Simulation summary

Calculations on AlHgCsCl6 [P312] with GW (G₀W₀@HSE06) yield a computed smallest direct gap of 5.724 eV. With r2SCAN, we obtain for Sc4SbTe3 [Pmm2] a density of 5.496 g/cm³, a mean distance to the nearest neighbour of 2.937 Å, a lattice constant a of 4.183 Å, a lattice constant b of 6.822 Å, a lattice constant c of 7.247 Å and a mean distance from the Te site to its 6 nearest neighbours of 2.970 Å. Calculations on Mo2Hf3C2N3 [R3m] with MACE-MPA-0 (machine-learned potential) yield a formation energy of -1.07 eV/atom. With PET-OMat-S (machine-learned potential), we obtain for Ti2Al3 [I4/mmm] (remark: without LO-TO splitting) a highest zone-center phonon of 329 cm-1. With WC, we obtain for Au2In2Bi [P3m1] (remark: doubtful: it includes the strain energy of another functional's geometry) a formation energy of -0.03 eV/atom. Calculations on Cd3SSeTe [Imm2] with PBEsol yield a computed smallest direct gap of 0.441 eV. With rVV10, we obtain for C10H2I2O2S2 [P21/c] (at 3 GPa) a hole mass (harmonic mean over directions) of 1.526 m_e. With PBEsol+DMFT, we obtain for V3TiS5Te3 [P3m1] a largest lasting moment of a d shell in the paramagnet of 0.675 μB, a largest instantaneous moment of a d shell of 1.937 μB and a mass enhancement of the quasiparticles of 1.564.